Simulation summary

At the HSE06 level, Ti₃Ru in Pm3̄n, cubic shows a DOS within ~0.2 eV of EF of 0.786 states/eV per atom.

According to PBEsol+SOC, CaCuTeF in P4/nmm (+1.5% biaxial strain in the (001) plane, other dimensions held) has a lowest zone-centre optic mode frequency (negative when imaginary) of 28.50 cm^-1.

At the r²SCAN level, Al₃B₂As₅ in R3m, rhombohedral shows a ΔEf of -0.21 eV/atom.

According to r²SCAN, PbSbO₂I in I4mm, tetragonal has a lowest zone-centre optic mode frequency (negative when imaginary) of 60.22 cm^-1.